Computed values

Calculations on a cobalt-for-rhodium substitution (Co$_{\mathrm{Rh}}$) (10-fold site) in YRh$_4$Ga$_6$ [P$\bar{6}$m2, No. 187] (substitution level 1/12) with optPBE-vdW yield an electronic DOS in a window of about ±0.4 eV centered on the Fermi energy of 0.410 states/eV per atom. Calculations on a (11$\bar{2}$0)-oriented film of FrLuS$_2$ (~8 Å thick, indexed on the ordered crystal's axes) with PBEsol yield an a-axis lattice constant of 6.873 Å, a unit cell dimension b of 8.370 Å, an avg. NN distance r$_{NN}$ of 2.794 Å and a thickness between the outermost atoms of 6.998 Å.